Li2Ti3Pd2AuIn3 (I4mm); HSEsol (remark: the magnetic order is undecided); site magnetic moment (max.): 0.99 Bohr magnetons; spontaneous magnetization: 0.02 T; magnetic energy difference ΔE = E_other − EFM (lowest-energy other order): -6 meV per magnetic atom